Calculated properties

| Compound | Symmetry | Functional | Result |
|---|---|---|---|
| CrP4 | C2/c | r2SCAN meta-GGA | mean atoms-in-molecules (AIM) basin volume for Cr 10.0 Å³; mean atoms-in-molecules (AIM) basin volume for P 17.1 Å³ |
| CaMnIn₅ | P4/mmm, tetragonal | r2SCAN meta-GGA | mean atoms-in-molecules (AIM) basin volume for Ca 14.3 Å³; mean atoms-in-molecules (AIM) basin volume for Mn 16.2 Å³; mean atoms-in-molecules (AIM) basin volume for In 28.0 Å³ |
| Ba₃ReN₄ | Pmn2₁, orthorhombic | r2SCAN meta-GGA | mean atoms-in-molecules (AIM) basin volume for Ba 30.5 Å³; mean atoms-in-molecules (AIM) basin volume for Re 14.0 Å³; mean atoms-in-molecules (AIM) basin volume for N 18.9 Å³ |
| NiPdGe | P4/nmm, tetragonal | r2SCAN meta-GGA | mean atoms-in-molecules (AIM) basin volume for Ni 11.0 Å³; mean atoms-in-molecules (AIM) basin volume for Pd 16.5 Å³; mean atoms-in-molecules (AIM) basin volume for Ge 13.0 Å³ |
| chromium orthoniobate | Pbcn, orthorhombic | r2SCAN+U | mean atoms-in-molecules (AIM) basin volume for Cr 7.8 Å³; mean atoms-in-molecules (AIM) basin volume for Nb 9.0 Å³; mean atoms-in-molecules (AIM) basin volume for O 11.9 Å³ |
| PbFe2PaO8 | I-4m2 | r2SCAN+U | mean atoms-in-molecules (AIM) basin volume for Pb 13.3 Å³; mean atoms-in-molecules (AIM) basin volume for Fe 9.7 Å³; mean atoms-in-molecules (AIM) basin volume for Pa 14.5 Å³; mean atoms-in-molecules (AIM) basin volume for O 13.9 Å³ |
| Sr₃B₆O₁₁(OH)₂ | P1̄, triclinic | r2SCAN meta-GGA | mean atoms-in-molecules (AIM) basin volume for Sr 16.8 Å³; mean atoms-in-molecules (AIM) basin volume for H 1.7 Å³; mean atoms-in-molecules (AIM) basin volume for B 1.3 Å³; mean atoms-in-molecules (AIM) basin volume for O 14.5 Å³ |
| Cs₆TiS₄ | P6₃mc, hexagonal | r2SCAN+rVV10 | mean atoms-in-molecules (AIM) basin volume for Cs 40.9 Å³; mean atoms-in-molecules (AIM) basin volume for Ti 11.6 Å³; mean atoms-in-molecules (AIM) basin volume for S 37.4 Å³ |
| HfCl3 | P63/mcm | r2SCAN+rVV10 | mean atoms-in-molecules (AIM) basin volume for Hf 12.7 Å³; mean atoms-in-molecules (AIM) basin volume for Cl 29.8 Å³ |
| La3Pt8In | R3m | r2SCAN meta-GGA | mean atoms-in-molecules (AIM) basin volume for La 19.4 Å³; mean atoms-in-molecules (AIM) basin volume for Pt 19.7 Å³; mean atoms-in-molecules (AIM) basin volume for In 18.9 Å³ |
| Cu₅Au₂Ga₂ | P1̄, triclinic | r2SCAN meta-GGA | mean atoms-in-molecules (AIM) basin volume for Cu 12.2 Å³; mean atoms-in-molecules (AIM) basin volume for Au 19.9 Å³; mean atoms-in-molecules (AIM) basin volume for Ga 12.9 Å³ |
| TlC6OF5 | P-1 | r2SCAN+rVV10 | mean atoms-in-molecules (AIM) basin volume for Tl 31.3 Å³; mean atoms-in-molecules (AIM) basin volume for C 7.7 Å³; mean atoms-in-molecules (AIM) basin volume for O 14.1 Å³; mean atoms-in-molecules (AIM) basin volume for F 14.6 Å³ |
| Sc₆Ge₂Te₃S | C2/m, monoclinic | r2SCAN meta-GGA | mean atoms-in-molecules (AIM) basin volume for Sc 11.9 Å³; mean atoms-in-molecules (AIM) basin volume for Ge 31.7 Å³; mean atoms-in-molecules (AIM) basin volume for Te 36.7 Å³; mean atoms-in-molecules (AIM) basin volume for S 27.4 Å³ |
| Ti₂TaPb | P4/mmm, tetragonal | r2SCAN meta-GGA | mean atoms-in-molecules (AIM) basin volume for Ti 12.5 Å³; mean atoms-in-molecules (AIM) basin volume for Ta 22.9 Å³; mean atoms-in-molecules (AIM) basin volume for Pb 26.8 Å³ |
| AlSnP₁₄ | Pnma, orthorhombic | r2SCAN meta-GGA | mean atoms-in-molecules (AIM) basin volume for Al 7.3 Å³; mean atoms-in-molecules (AIM) basin volume for Sn 25.6 Å³; mean atoms-in-molecules (AIM) basin volume for P 21.5 Å³ |
| ScRh4ZnIn2 | P4/mmm | r2SCAN meta-GGA | mean atoms-in-molecules (AIM) basin volume for Sc 9.7 Å³; mean atoms-in-molecules (AIM) basin volume for Rh 18.4 Å³; mean atoms-in-molecules (AIM) basin volume for Zn 11.6 Å³; mean atoms-in-molecules (AIM) basin volume for In 14.9 Å³ |
| Mg2SeS | P3m1 | r2SCAN meta-GGA | mean atoms-in-molecules (AIM) basin volume for Mg 6.6 Å³; mean atoms-in-molecules (AIM) basin volume for Se 44.0 Å³; mean atoms-in-molecules (AIM) basin volume for S 40.6 Å³ |
| Nb₂RuAl₃ | P6₃/mmc, hexagonal | r2SCAN meta-GGA | mean atoms-in-molecules (AIM) basin volume for Nb 16.8 Å³; mean atoms-in-molecules (AIM) basin volume for Ru 28.7 Å³; mean atoms-in-molecules (AIM) basin volume for Al 10.1 Å³ |
| CaAg2SnBr6 | R-3 | r2SCAN+rVV10 | mean atoms-in-molecules (AIM) basin volume for Ag 19.8 Å³; mean atoms-in-molecules (AIM) basin volume for Ca 13.7 Å³; mean atoms-in-molecules (AIM) basin volume for Sn 22.9 Å³; mean atoms-in-molecules (AIM) basin volume for Br 36.5 Å³ |
| Y₂CuIn₃ | Cm, monoclinic | r2SCAN meta-GGA | mean atoms-in-molecules (AIM) basin volume for Y 17.8 Å³; mean atoms-in-molecules (AIM) basin volume for Cu 20.2 Å³; mean atoms-in-molecules (AIM) basin volume for In 28.3 Å³ |
| C₁₄H₁₂BBrF₄O₂ | P1̄, triclinic | r2SCAN+rVV10 | mean atoms-in-molecules (AIM) basin volume for C 10.5 Å³; mean atoms-in-molecules (AIM) basin volume for H 6.1 Å³; mean atoms-in-molecules (AIM) basin volume for B 1.0 Å³; mean atoms-in-molecules (AIM) basin volume for O 14.9 Å³; mean atoms-in-molecules (AIM) basin volume for Br 24.1 Å³; mean atoms-in-molecules (AIM) basin volume for F 16.1 Å³ |
| YHfPd2 | P4/mmm | r2SCAN meta-GGA | mean atoms-in-molecules (AIM) basin volume for Y 16.3 Å³; mean atoms-in-molecules (AIM) basin volume for Hf 13.7 Å³; mean atoms-in-molecules (AIM) basin volume for Pd 24.9 Å³ |
| Ni₁₂ZnIn₃ | P4/mmm, tetragonal | r2SCAN meta-GGA | mean atoms-in-molecules (AIM) basin volume for Ni 11.9 Å³; mean atoms-in-molecules (AIM) basin volume for Zn 10.6 Å³; mean atoms-in-molecules (AIM) basin volume for In 14.0 Å³ |
| ZnMn3O(PO4)3 | P21/m | r2SCAN+U | mean atoms-in-molecules (AIM) basin volume for Zn 11.4 Å³; mean atoms-in-molecules (AIM) basin volume for Mn 8.4 Å³; mean atoms-in-molecules (AIM) basin volume for P 2.8 Å³; mean atoms-in-molecules (AIM) basin volume for O 14.9 Å³ |